Simulation summary

Calculations on Cd2AsCl (P3m1) with GGA-PBEsol yield a cell volume per atom of 28.8 Å³/atom.
With GGA-PBEsol, we obtain for Si7Ge3Sn4 (Imm2) (+0.5% uniaxial strain along [010]) a cell volume per atom of 24.4 Å³/atom.